Simulation summary

monoclinic AgInSeTe (Cc, No. 9)
functional: sX-LDA
computed band gap: 0.76 eV

trigonal PbMn2Cl6 (P-31m, No. 162)
functional: HISS
largest spin moment on one atom: 4.646 μB

cubic Cs2GeBr6 (110) surface (Fm-3m, No. 225), t_film = 7.5 Å
functional: GGA-PBEsol
computed band gap: 1.24 eV

CoAsO4 (Imma), Sn substituting for As, 1 in 4
functional: GGA-PBEsol
remark: doubtful: it relaxed to a cell whose proportions differ from the given one's by over 8%
net spin moment of the cell: 1 μB
largest spin moment on one atom: 0.202 μB

cubic LiNbFeSn (110) surface (F-43m, No. 216), t_film = 8.6 Å
functional: r²SCAN
mean distance to the nearest neighbour: 2.610 Å
distance between the film's outermost nuclei: 9.253 Å
shortest distance between two atoms: 2.471 Å

orthorhombic SrPtAgGa2 (Cmme, No. 67)
functional: SCAN+rVV10
density of states within about 0.4 eV of the Fermi level: 0.488 states/eV per atom

tetragonal Hf4VN4 (110) surface (I4/m, No. 87), t_film = 19.5 Å
functional: r²SCAN
mean distance to the nearest neighbour: 2.138 Å
distance between the film's outermost nuclei: 18.53 Å
shortest distance between two atoms: 2.058 Å

rhombohedral As3Se4 (R-3m, No. 166), two-dimensional crystal, 2 monolayers
functional: r2SCAN+D3(BJ)
remark: doubtful
density of states within about 0.2 eV of the Fermi level: 0.379 states/eV per atom

orthorhombic La3Mn2N5 (100) surface (Immm, No. 71), t_film = 3.6 Å
functional: LDA
remark: not the ground state; doubtful: it includes the strain energy of another functional's geometry
surface energy: 1.29 J/m2

tetragonal Ta2Mo (001) surface (P4/nmm, No. 129), t_film = 9.8 Å
functional: r²SCAN
surface energy: 3.12 J/m2

tetragonal Ba4SbBiO (I4mm, No. 107), Te-on-Sb substitution, site fraction 1/5
functional: r²SCAN
remark: doubtful
net spin moment of the cell: 0.238 μB
largest spin moment on one atom: 0.008 μB

monoclinic Ga6AlP3As4 (Cm, No. 8), Ti-on-Ga substitution (site 3 of 6), site fraction 1/18
functional: SCAN+rVV10
remark: doubtful: it includes the strain energy of another functional's geometry
substitution energy: 0.55 eV

BaAg2VS4 (I222)
functional: HSE06
largest spin moment on one atom: 1.066 μB

L12 PtNi3, Na-on-Ni substitution, site fraction 1/24
functional: PBEsol+DMFT
largest lasting moment of a d shell in the paramagnet: 0.469 μB
largest instantaneous moment of a d shell: 1.064 μB

monoclinic BaCuBiSe3 (010) surface (P21/m, No. 11), t_film = 10.4 Å
functional: LDA
electron affinity: 3.59 eV

tetragonal silica (SiO2) (I-42d, No. 122), Bi-on-Si substitution, site fraction 1/16
functional: MS-B86bl
net spin moment of the cell: 1 μB
largest spin moment on one atom: 0.171 μB

tetragonal BaAg2Al2 (P4/nmm, No. 129), neutral Ag vacancy defect (4-fold site), 30 atoms per supercell
functional: r²SCAN
density of states within about 0.4 eV of the Fermi level: 0.526 states/eV per atom

W2Au10Zn3Pd (Amm2)
functional: TM
density of states within about 0.4 eV of the Fermi level: 0.489 states/eV per atom

hexagonal scandium monotelluride (ScTe) (P63/mmc, No. 194), Cl-on-Te substitution (site 2 of 2), site fraction 1/16
functional: HSE06
substitution energy: 0.66 eV

ordered In0.5Ga0.5Cl3, two-dimensional crystal
functional: PET-OMat-S (machine-learned potential)
mean in-plane Young's modulus of the sheet: 21.46 N/m

Ca2Pt3CuAl4 (C222), Ga substituting for Al (site 1 of 3), 1 in 12
functional: r²SCAN
density of states within about 0.4 eV of the Fermi level: 0.464 states/eV per atom

SnZnSeTe, neutral Zn vacancy in a sheet, 36-atom cell, from the pure elements
functional: SOGGA
remark: doubtful: it includes the strain energy of another functional's geometry
formation energy: 1.45 eV

monoclinic SrCuInS3 (010) surface (P21/m, No. 11), t_film = 7.8 Å
functional: r2SCAN+D3(BJ)-ATM
ionization potential: 5.04 eV

CaSc4Se5 (C2/m), neutral Se vacancy (next to 6 Sc), 30-atom cell
functional: GGA-PBEsol
density of states within about 0.4 eV of the Fermi level: 0.555 states/eV per atom